crystal; space group; method; result
CuCrGeS4; Imma; r2SCAN; "maximum local spin magnetic moment μ_spin within a sphere 2.68 μB; E(best non-AM order) − E(best AM order) -19 meV per magnetic atom"
calcium nickel iron nitride Ca2NiFeN2; Pmmm; r2SCAN; maximum local spin magnetic moment μ_spin within a sphere 2.27 μB